| Formula | Space group | System | Theory | Remark | Result |
|---|---|---|---|---|---|
| trigonal NbSi$_{2}$C$_{3}$ | P3m1, #156 | under 3 GPa pressure | r²SCAN | - | ΔV/V$_{0}$ -1.393 % |
| tetragonal MgCd$_{2}$Hg$_{2}$Se$_{5}$ | I$\bar{4}$m2, #119 | +1.6% isotropic strain within the (001) plane | HSE06 | - | calculated energy gap 0.97 eV |
| tetragonal YAuZn$_{2}$Ge | I4mm, #107 | - | PET-OMat-S (machine-learned potential) | - | arithmetic mean of the Voigt and Reuss shear moduli 37.76 GPa; Young's modulus E in the Hill approximation 98.68 GPa; elastic constant C$_{11}$ 125.0 GPa; elastic constant C$_{12}$ 64.25 GPa; elastic constant C$_{13}$ 59.48 GPa; elastic constant C$_{33}$ 150.8 GPa |
| orthorhombic FeCo$_{4}$Cu$_{3}$ | Pmmm, #47 | +1% isotropic strain within the (100) plane | r2SCAN-L | - | electronic density of states near the Fermi level (within about 0.2 eV) 0.732 states/eV per atom; spin polarization P close to the Fermi level -57.77 %; maximum site-projected spin moment 2.728 μB |
| trigonal Pu$_{2}$O$_{2}$S | P$\bar{3}$m1, #164 | uniaxially strained by +0.8% along [0001] | HSE12s | - | calculated energy gap 1.41 eV |
| rhombohedral CH$_{6}$F$_{6}$N$_{3}$Sb | R$\bar{3}$m, #166 | - | HSE06+D3 | - | crystallographic density D$_{x}$ 2.800 g/cc; ⟨d$_{NN}$⟩ 1.391 Å; cell length a 8.587 Å; c lattice constant 16.49 Å; mean distance between the antimony site and the 6 closest atoms 1.896 Å |
| cubic TiPdPb | F$\bar{4}$3m, #216 | - | PBEsol | - | direction-averaged hole mass m$_{h}$ (harmonic mean) 0.857 m0; arithmetic mean of the Voigt and Reuss shear moduli 41.47 GPa; Young's modulus E in the Hill approximation 111.7 GPa; elastic constant C$_{11}$ 165.5 GPa; elastic constant C$_{12}$ 98.66 GPa |
| orthorhombic Ga$_{2}$BPAs$_{2}$ | Imm2, #44 | +3% biaxial strain parallel to (001), zero out-of-plane strain | vdW-DF-cx | - | direction-averaged hole mass m$_{h}$ (harmonic mean) 0.139 m0 |
| orthorhombic Pd$_{2}$Cu$_{7}$Sn$_{3}$ | Imm2, #44 | - | r2SCAN+rVV10 | - | cell volume per atom 14.3 Å³ per atom |
| Hf4Ta4Ti7Mn | P-43m | - | PBEsol | without LO-TO splitting | highest phonon wavenumber at q = 0 (without LO–TO splitting) 236 cm-1 |
| In$_{2}$SeS | - | isolated sheet | HSE06@PBE | - | calculated E$_{g}$^dir 2.440 eV |
| orthorhombic Sr$_{2}$PtPdPb$_{4}$ | Amm2, #38 | - | PET-MAD-S 1.6 (machine-learned potential) | - | lowest zone-center optical phonon frequency (negative if imaginary) 38.88 cm-1 |
| trigonal Ga$_{2}$SbPAs$_{2}$ | P3m1, #156 | - | LDA | - | calculated energy gap 0.00 eV |
| orthorhombic GeSi$_{7}$C$_{2}$ | Imm2, #44 | strained +1.5% in shear between [010] and [001] | HSE06 | - | calculated energy gap 0.00 eV |
| In2AlN2As | P3m1 | on the lattice of In2AlN2P | sX-LDA | - | calculated energy gap 0.00 eV |
| TbPdC2 | Amm2 | - | MS-B86bl | doubtful: it includes the strain energy of another functional's geometry | formation energy from the elements -0.22 eV atom⁻¹ |